Mo(110)-(2×1)-O (θ = 1/2, 3-fold hollow sites), Ga atom (bonded to 3 C, and to O of the surface) of intact adsorbed GaMe3, adsorbed at an areal density of 0.89/nm²; r²SCAN ΔSCF on r²SCAN+rVV10 geometries (remark: its lab check passed, but had no case like this; its calibration, in a metal, may not carry over; at best metastable, as a reacted form is lower); core-level Ga 2p3/2 binding energy (from the Fermi level, calibrated to one measured line): 1116.60 eV
NiSi(010) (MnP structure type) covered by a thin melt-quenched SiC overlayer, 44 atoms/nm² layer, averaged over 2 samples, 114 Å² surface cell; r²SCAN + Boltzmann transport (remark: this method missed its lab check on pure metals; a learned potential made the layer); diffuseness 1 - p of electron scattering (share of drift momentum lost, 0 if specular): 0.919; added resistivity times thickness per surface of a thick film (averaged over current directions): 19.94 μΩ cm nm; added resistivity times thickness per surface of a thick film (current along [100]): 16.18 μΩ cm nm; added resistivity times thickness per surface of a thick film (current along [001]): 23.70 μΩ cm nm
InGaZnO₄ (amorphous, quench rate = 3 K/ps), O atom (bonded to 3 Ga and 1 Zn; 3.68 Å from the defect) at interstitial H (charge +1; as a hydroxyl; nearest metals Ga at 2.3 Å, Ga at 2.4 Å, In at 2.6 Å, Ga at 3.0 Å and Ga at 3.0 Å); LAK on r²SCAN geometries (remark: such values missed their lab check; a learned potential made the glass); quadrupole coupling C_Q of ¹⁷O: -3.31 MHz
Pd₆Ca₅Ge₆ in #229, r2SCAN-relaxed structure; DFT-PBEsol; product ρλ of resistivity and mean free path (constant mean free path): 20.7 ×10⁻¹⁶ Ω m²
the reaction BC* → B* + C* on Si-terminated tetragonal WSi2(112); RPBE//rev-vdW-DF2 (remark: the surface itself rearranges); activation barrier from the adsorbed reactant: 1.83 eV
amorphous In-Zn-O with In:Zn = 1:1, H atom (of a hydroxyl; nearest O at 0.972 and 2.28 Å; its O has Zn at 2.06 Å (which has 4 O), In at 2.28 Å (6 O), In at 2.29 Å (6 O)) at interstitial H (charge +1; as a hydroxyl; nearest metals Zn at 2.5 Å, In at 2.6 Å, In at 2.6 Å, Zn at 2.6 Å and Zn at 2.9 Å); LAK on r²SCAN geometries (remark: such values missed their lab check, which had only other elements; a learned potential made the glass; includes a lasting rearrangement of the glass); quadrupole coupling C_Q of ²H: 0.278 MHz; field-gradient asymmetry η: 0.03
1:3 reaction of gaseous MoO₂Br₂ and SiH₄ yielding one formula unit of solid MoSi₂ plus SiBr₂(g), 4 H₂(g) and 2 H₂O(g); ωB97M-V with measured sublimation enthalpies and rev-vdW-DF2's formation energy of the solid (remark: this method missed its lab check); reaction enthalpy at 298 K: -2.94 eV
Sb-doped Si₃Ge (P-4m2, 1.5×10²¹ cm⁻³, 12.5% of Ge sites substituted), chemically ordered alloy, periodic neutral impurities, r2SCAN lattice of the undoped host, spin-orbit coupling neglected; LAK on r²SCAN geometries (remark: the same calculation in HSE06 missed its lab check); optical effective mass along c (undoped host with as many electrons in rigid bands): 0.508 m_e; optical effective mass perpendicular to c (undoped host with as many electrons in rigid bands): 0.457 m_e
aqueous cleavage of the Si-O bond of SiF2-O in the ring SiF2O(SiH2O)2 (a cluster model of strained SiO2) by water (helped by H3PO4), with 3 extra explicit water molecules and 1 M etchant, via an associative route; B3LYP-D4/C-PCM (remark: this method missed its lab check); Gibbs energy rise at 25 °C (between the two points that set ωB97M-V's barrier): 50.1 kJ/mol
the gas-phase reaction Be(NMe2)2 → Be(NMe2) + NMe2; PBE0-D3(BJ); Be-N distance to the leaving ligand in the reactant: 1.508 Å; total Wiberg-Mayer bond order to the leaving ligand: 0.50; relaxed force constant of the bond that breaks: 437 N/m; Bader charge on the leaving ligand in the reactant: -0.85 e; electronic dissociation energy to unrelaxed fragments: 419 kJ/mol
alpha-quartz silicon dioxide in #154, complex of carbon at the oxygen position and carbon at the silicon position (C_O–C_Si), charge +1, spin 1/2, about C1 symmetry, nucleus: O with 1 C at 1.28 Å and 1 Si at 1.71 Å, 2.41 Å from the atom with the most spin; r²SCAN on HSE06 geometries; quadrupole coupling eQVzz/h of ¹⁷O: -8.15 MHz; net spin on the atom (in its Voronoi cell): 0.045 electrons
the gas-phase dissociative ionization e⁻ + NiCpF → NiF + Cp⁺ + 2 e⁻; ωB97M-V//ωB97X-D3(BJ) (remark: not checked against measurements); thermochemical threshold energy at 0 K: 11.88 eV
ZnO in P63mc, wurtzite structure, in shear on (10-10) along [0001], other stresses relaxed; DFT (r2SCAN) (remark: past the first instability in r2SCAN); lowest phonon frequency (over a small supercell's wavevectors without the translations, negative if imaginary, at 31.5% shear strain): 1.02 THz
free pair of neutral beryllium and cesium atoms, lowest-lying state found, measured from the free-atom dissociation limit; scalar-relativistic r²SCAN (remark: not checked against measurements); interaction energy (0.9 Å apart): 86.45 eV; interaction energy (1 Å apart): 60.58 eV; interaction energy (1.1 Å apart): 42.68 eV; interaction energy (1.2 Å apart): 29.97 eV; interaction energy (1.3 Å apart): 20.98 eV; interaction energy (1.4 Å apart): 14.71 eV
otherwise H-terminated Ge(110), reaction SiH3* → SiH* + H2(g) (elimination from an adsorbed fragment; the group's H leaves with one of its own H atoms) at two bonded surface atoms (Ge-SiH3 and Ge-H), periodic surface cell, 1.36 nm²; HSE06-D3(BJ)//r²SCAN+rVV10 (remark: not checked against measurements; the saddle covers only part of the step); activation barrier: 2.18 eV; reverse barrier (from the adsorbed products): 0.29 eV
RuAl(110) (clean surface), surface Al atom (bonded to 6 Ru and 3 Al, and to Ta of the adsorbate; 0.1 Å below the adsorbate-free surface's top heavy atom) beside reacted Ta(NMe2)5 (split into C8H24N4Ta (on Al and Ru), C2H5N (on Al and Ru) and H (on Ru)), adsorbed at an areal density of 1.00/nm²; RPBE ΔSCF on r²SCAN+rVV10 geometries (remark: its lab check passed, but had no case like this; its calibration, in a metal, may not carry over; other products may be lower); core-level Al 2p3/2 binding energy (from the Fermi level, calibrated to one measured line): 71.82 eV